According to PBE+D3(BJ), SbVSe₄ (P6̄m2) has an a-axis length of 3.465 angstrom, a unit-cell edge length c of 12.85 angstrom, a density ρ of 6.072 g cm⁻³, an average nearest-neighbour interatomic distance of 2.654 angstrom, a shortest Se–X distance (X in the first shell) of 2.531 angstrom and a maximum first-shell Se–neighbour separation r_max of 2.776 angstrom. According to PBE+D3(BJ), Al₂SbBi (P4mm) has a formation energy per atom of 0.1 eV per atom.